Task: estimate the transition-state theory on ωB97M-V//PBE0-D3(BJ) result for the gas-phase reaction Ti(NMe2)3(NEt2) → TiH(NMe2)3 + EtN=CHMe (remark: not checked against measurements).
Answer: lg(k∞/s⁻¹) at T = 200 °C -7.3, lg(k∞/s⁻¹) at T = 300 °C -3.8 and lg(k∞/s⁻¹) at T = 400 °C -1.2

Task: estimate the transition-state theory on CCSD(T)//PBE0-D3(BJ) result for the gas-phase reaction B(NHMe)3 → BH(NHMe)2 + HN=CH2 (remark: not checked against measurements).
Answer: lg(k∞/s⁻¹) at T = 200 °C -22.8, lg(k∞/s⁻¹) at T = 300 °C -16.6 and lg(k∞/s⁻¹) at T = 400 °C -12.2

Q: What does transition-state theory on ωB97M(2)//PBE0-D3(BJ) give for the gas-phase reaction InH2(SH) → InH + H2S (remark: not checked against measurements)?
A: The lg(k∞/s⁻¹) at T = 200 °C is -9.4, the lg(k∞/s⁻¹) at T = 300 °C is -5.4 and the lg(k∞/s⁻¹) at T = 400 °C is -2.5.

Q: What does transition-state theory on PBE0-D3(BJ) give for the gas-phase reaction Si(NHtBu)(NMe2)3 → Si(NH2)(NMe2)3 + Me2C=CH2 (remark: not checked against measurements)?
A: The lg(k∞/s⁻¹) at T = 200 °C is -18.5, the lg(k∞/s⁻¹) at T = 300 °C is -13.0 and the lg(k∞/s⁻¹) at T = 400 °C is -9.0.

Task: estimate the transition-state theory on r²SCAN-D4//PBE0-D3(BJ) result for the gas-phase reaction BiH2(NiPr2) → BiH + HNiPr2 (remark: not checked against measurements; the products need a change of spin).
Answer: lg(k∞/s⁻¹) at T = 200 °C -0.1, lg(k∞/s⁻¹) at T = 300 °C 2.3 and lg(k∞/s⁻¹) at T = 400 °C 3.9

Task: estimate the transition-state theory on CCSD(T)//PBE0-D3(BJ) result for the gas-phase reaction SiH3(iPr) → SiH4 + propene (remark: not checked against measurements).
Answer: lg(k∞/s⁻¹) at T = 200 °C -24.3, lg(k∞/s⁻¹) at T = 300 °C -17.8 and lg(k∞/s⁻¹) at T = 400 °C -13.2

Q: What does transition-state theory on r²SCAN-D4//ωB97M-V give for the gas-phase reaction AlH2(vinyl) → AlH + C2H4 (remark: not checked against measurements)?
A: The lg(k∞/s⁻¹) at T = 200 °C is -15.0, the lg(k∞/s⁻¹) at T = 300 °C is -10.1 and the lg(k∞/s⁻¹) at T = 400 °C is -6.6.

Task: estimate the transition-state theory on r²SCAN-D4//PBE0-D3(BJ) result for the gas-phase reaction BH2(OiPr) → BH2(OH) + propene (remark: not checked against measurements).
Answer: lg(k∞/s⁻¹) at T = 200 °C -10.7, lg(k∞/s⁻¹) at T = 300 °C -6.3 and lg(k∞/s⁻¹) at T = 400 °C -3.2

Task: estimate the transition-state theory on ωB97M-V//PBE0-D3(BJ) result for the gas-phase reaction GeCl3(NHiPr) → GeHCl3 + HN=CMe2 (remark: not checked against measurements).
Answer: lg(k∞/s⁻¹) at T = 200 °C -16.4, lg(k∞/s⁻¹) at T = 300 °C -11.3 and lg(k∞/s⁻¹) at T = 400 °C -7.7

Q: What does transition-state theory on ωB97M-V//PBE0-D3(BJ) give for the gas-phase reaction Se(NHMe)2 → SeH(NHMe) + HN=CH2 (remark: not checked against measurements)?
A: The lg(k∞/s⁻¹) at T = 200 °C is -11.2, the lg(k∞/s⁻¹) at T = 300 °C is -6.8 and the lg(k∞/s⁻¹) at T = 400 °C is -3.8.

Q: What does transition-state theory on CCSD(T)//ωB97M-V give for the gas-phase reaction PH2Cl → PH + HCl (remark: not checked against measurements; the products need a change of spin)?
A: The lg(k∞/s⁻¹) at T = 200 °C is -17.6, the lg(k∞/s⁻¹) at T = 300 °C is -12.0 and the lg(k∞/s⁻¹) at T = 400 °C is -8.1.

Q: What does transition-state theory on ωB97M-V//PBE0-D3(BJ) give for the gas-phase reaction SnH3(NEtMe) → SnH2 + HNEtMe (remark: not checked against measurements)?
A: The lg(k∞/s⁻¹) at T = 200 °C is -7.8, the lg(k∞/s⁻¹) at T = 300 °C is -4.1 and the lg(k∞/s⁻¹) at T = 400 °C is -1.5.

Q: What does transition-state theory on r²SCAN-D4//PBE0-D3(BJ) give for the gas-phase reaction GaH2(NEtMe) → GaH2(NHMe) + C2H4 (remark: not checked against measurements)?
A: The lg(k∞/s⁻¹) at T = 200 °C is -18.5, the lg(k∞/s⁻¹) at T = 300 °C is -12.9 and the lg(k∞/s⁻¹) at T = 400 °C is -9.0.

Q: What does transition-state theory on ωB97M-V//PBE0-D3(BJ) give for the gas-phase reaction ZnH(tBu) → ZnH2 + Me2C=CH2 (remark: not checked against measurements)?
A: The lg(k∞/s⁻¹) at T = 200 °C is -7.3, the lg(k∞/s⁻¹) at T = 300 °C is -3.7 and the lg(k∞/s⁻¹) at T = 400 °C is -1.1.

Task: estimate the transition-state theory on ωB97M-V//PBE0-D3(BJ) result for the gas-phase reaction CrO2(OiPr)2 → CrO2(OH)(OiPr) + propene (remark: not checked against measurements).
Answer: lg(k∞/s⁻¹) at T = 200 °C -10.3, lg(k∞/s⁻¹) at T = 300 °C -6.1 and lg(k∞/s⁻¹) at T = 400 °C -3.1

Q: What does transition-state theory on ωB97M-V//PBE0-D3(BJ) give for the gas-phase reaction Sc(OEt)3 → ScH(OEt)2 + MeCHO (remark: not checked against measurements; the saddle lies below the separated products)?
A: The lg(k∞/s⁻¹) at T = 200 °C is -8.2, the lg(k∞/s⁻¹) at T = 300 °C is -3.6 and the lg(k∞/s⁻¹) at T = 400 °C is -0.3.